Simulation summary

formula  space group  system  theory  remark  result
NiIn6  P4/mmm  -  HSE06  -  electronic DOS in a window of about ±0.4 eV centered on the Fermi energy 0.409 states/eV per atom
Ag5CuAl4  Pm  neutral vacancy on the Ag sublattice (site 5 of 5), 40 atoms per supercell  HSE06  -  electronic DOS in a window of about ±0.4 eV centered on the Fermi energy 0.218 states/eV per atom
In3Se4  R-3m  Ni substituting for In (3-fold site), 1 in 12  r2SCAN+rVV10  -  electronic DOS in a window of about ±0.4 eV centered on the Fermi energy 0.139 states/eV per atom; spin polarization near EF -14.46 %; maximum local spin moment 1.318 μ_B
Pd5InGe  P4/mmm  -  r2SCAN  -  electronic DOS in a window of about ±0.4 eV centered on the Fermi energy 0.353 states/eV per atom
Sr2PdGa3  P-6m2  neutral Pd interstitial, 24-atom cell  MGGAC  -  electronic DOS in a window of about ±0.4 eV centered on the Fermi energy 0.522 states/eV per atom
ZrMoSe3Te  P3m1  S dopant on a Se site (site 3 of 3), 1 of 12 replaced  r2SCAN+rVV10  -  electronic DOS in a window of about ±0.4 eV centered on the Fermi energy 0.374 states/eV per atom
Sc6PtBi2  P31m  neutral interstitial Sc, 27 atoms per supercell  r2SCAN+SOC  -  electronic DOS in a window of about ±0.4 eV centered on the Fermi energy 0.887 states/eV per atom
CuGa2Te4  I-42m  neutral Ga antisite on the Te site, 35 atoms per supercell  r2SCAN  -  electronic DOS in a window of about ±0.4 eV centered on the Fermi energy 0.368 states/eV per atom
γ2-Cr5Al8  -  -  PBEsol  -  electronic DOS in a window of about ±0.4 eV centered on the Fermi energy 0.841 states/eV per atom; spin polarization near EF 0.07 %; maximum local spin moment 0.812 μ_B
La2Ir2RuNi  C2/m  -  N12  doubtful: the average over energy may be far from the value at the Fermi level itself, and can even change the other way  electronic DOS in a window of about ±0.4 eV centered on the Fermi energy 0.854 states/eV per atom
CoPdNiSi6  P3m1  neutral Pd-on-Ni antisite, 36-atom cell  vdW-DF3-opt2  -  electronic DOS in a window of about ±0.4 eV centered on the Fermi energy 0.203 states/eV per atom
Ir3Si  I4/mcm  Zn dopant on a Si site, 1 of 8 replaced  r2SCAN  -  electronic DOS in a window of about ±0.4 eV centered on the Fermi energy 0.617 states/eV per atom
Rh4PtAl5  P4/mmm  -  rev-vdW-DF2  -  electronic DOS in a window of about ±0.4 eV centered on the Fermi energy 0.320 states/eV per atom
Ba4MgAgSn4  Cm  -  r2SCAN  -  electronic DOS in a window of about ±0.4 eV centered on the Fermi energy 0.432 states/eV per atom
Fe2CoPt7Ni4  P4mm  Cu dopant on a Ni site (site 3 of 4), Cu doping level: 12.5%  r2SCAN  -  electronic DOS in a window of about ±0.4 eV centered on the Fermi energy 0.866 states/eV per atom; spin polarization near EF -57.15 %; total magnetic moment per cell 28.28 μ_B; maximum local spin moment 3.284 μ_B
L12 TiPt3  Pm-3m  -  optB86b-vdW  -  electronic DOS in a window of about ±0.4 eV centered on the Fermi energy 0.823 states/eV per atom